Simulation summary

- Cs3InF4 in R3m: EV93 hole effective mass (harmonic mean over directions) 3.306 mₑ